ωB97M-V//r2SCAN+rVV10 with a CCSD(T) cluster correction gives the reaction O-H* + SiMe3(OEt) → O-SiMe2(OEt)* + CH4 (first ligand exchange) on α-cristobalite SiO2(101) with 4.9 single Si-OH groups per nm² (A = 1.63 nm² per surface cell) (remark: r2SCAN+rVV10 missed its lab check on barriers) an activation barrier (from the adsorbed state) of 2.16 eV, a transition-state energy (relative to the separated reactants) of 1.29 eV, a reverse barrier (from the adsorbed products) of 3.50 eV and an overall barrier (largest rise from any state to a later one, desorption included) of 2.16 eV.

r2SCAN on r2SCAN+rVV10 geometries gives the reaction Ta-O + H2O → Ta-OH + H-O of one molecule with one Ta-O bond in Ta2O5 (amorphous) (for the bond with the lowest-energy transition state found) (remark: barely checked against measurements; a learned potential made the glass; probably about 0.2 eV too low, to judge by coupled cluster on molecules; the search is unsure in glasses with a metal; the attacked bond doesn't fully break; includes the molecule's move from another atom, where it may react more easily) an activation barrier (from the molecule's lowest state beside the bond) of 0.37 eV.

rev-vdW-DF2//r2SCAN+rVV10 gives the reaction BH3(g) → BH2* + H* (dissociative adsorption) at the two atoms of one dimer (bare Ge and bare Ge) on 2×1 reconstruction of the clean Si(001) surface (A = 2.36 nm² per surface cell) (remark: r2SCAN+rVV10 missed its lab check on barriers) an activation barrier (from the adsorbed state) of 0.14 eV, a transition-state energy (relative to the separated reactants) of -1.12 eV and a reverse barrier of 0.17 eV.

HSE06-D3(BJ)//r2SCAN+rVV10 with a CCSD(T) cluster correction predicts that the etch step (*N)2(*NH)Ge(NH2) + HF(g) + H2O(g) → (*N)2(*NH)GeF + H2O(g) + NH3(g) (HF replacing NH2, with H2O as the proton's relay; Ge in place of the reacting Si atom) on β-Si3N4(0001) with 6.0 × 10¹⁴ NH2/cm² and 6.0 × 10¹⁴ NH/cm² (simulation cell of 1.50 nm²) (remark: r2SCAN+rVV10 missed its lab check on barriers) has an activation barrier (from the adsorbed state) of 0.92 eV, a transition-state energy (relative to the separated reactants) of -0.26 eV, a reverse barrier (from the adsorbed products) of 0.97 eV and an overall barrier (largest rise from any state to a later one, desorption included) of 0.92 eV.